Simulation summary

When orthorhombic MgCoSi (Pnma) is calculated with r2SCAN meta-GGA (remark: metallic, and in good metals electrons carry most of the heat), the ratio of bulk to shear moduli (K/G) is 1.95, the longitudinal elastic wave velocity (v<sub>l</sub>) is 6.93 km s⁻¹, the S-wave velocity V<sub>S</sub> is 3.82 km s⁻¹, the mean sound velocity v<sub>m</sub> is 4.26 km s⁻¹, the Debye characteristic temperature is 530 K and the minimal lattice thermal conductivity (k<sub>min</sub>) is 1.4 W/m-K.